First-principles data

Within r2SCAN, molecular O2 at an interstitial site in a-Ga-Zn-O (Ga:Zn atomic ratio 1:5) (charge -1, as a superoxide ion, with O bonded to Zn at 2.00 Å, Ga at 2.18 Å, and O bonded to Zn at 2.17 Å, Zn at 2.49 Å) (remark: a learned potential made the glass) is found to have an O–O bond length of 1.331 angstrom, a harmonic frequency of the defect's highest localized mode with the host clamped of 1120 cm^-1 and an average Bader effective charge of the O in question of -0.43 e.
Within transition-state theory on RPBE//r²SCAN+rVV10, the etch step (*O)3Si(OH) + HF(g) → (*O)3SiF + H2O(g) (HF replacing OH) on α-quartz SiO2(10-10) with 7.6 vicinal silanols per nm² (simulation cell of 1.31 nm²) (remark: r2SCAN+rVV10 missed its lab check on barriers) is found to have a log10(r/s⁻¹) for barrier crossing per vacant site from the gas at 1 Torr and 25 °C of -16.4, a log10(r/s⁻¹) for barrier crossing per vacant site from the gas at 1 Torr and 250 °C of -8.4, a log10(r/s⁻¹) for barrier crossing per vacant site from the gas at 1 Torr and 600 °C of -4.2, a log10 of the rate constant in s⁻¹ for reaction from the adsorbed state at 25 °C of -10.8, a log10 of the rate constant in s⁻¹ for reaction from the adsorbed state at 250 °C of -0.9 and a log10 of the rate constant in s⁻¹ for reaction from the adsorbed state at 600 °C of 4.4.
An O atom (neighbours Zn at 2.01 Å (which has 4 O), In at 2.12 Å (3 O), In at 2.16 Å (5 O), In at 2.34 Å (6 O); 2.65 Å from the defect) at an O vacancy holding two H (charge 0; as two H on metals; the missing O was bonded to 3 In and 1 Ga; nearest metals Ga at 1.9 Å, In at 2.3 Å, In at 2.3 Å, In at 2.4 Å and In at 3.5 Å) in amorphous In-Ga-Zn oxide (In:Ga:Zn = 5:1:3) was studied in r2SCAN (remark: such values missed their lab check; a learned potential made the glass), where its C_Q (e²qQ/h) of ¹⁷O equals 3.27 MHz and its quadrupole asymmetry parameter η equals 0.03.
beta-Ga2O3 (C2/m) containing 3.2×10²¹ cerium atoms per cubic centimeter in place of 8.33% of its gallium atoms (periodically repeated neutral dopants, site with 6 O neighbors, r2SCAN lattice constants of the pristine host, no SOC) was studied in r2SCAN (remark: not checked against measurements; dopant states pin the Fermi level, so the carrier count is an estimate), where its doping-induced shift of the lowest level of the split valence band edge (minority spin) equals -0.115 eV, its minority-spin spectral weight of the lowest level of the split valence band edge equals 24 %, its doping-induced shift of the second-lowest level of the split valence band edge (minority spin) equals -0.066 eV and its share of the valence-band-edge spectral weight in its second-lowest split component (minority spin) equals 55 %.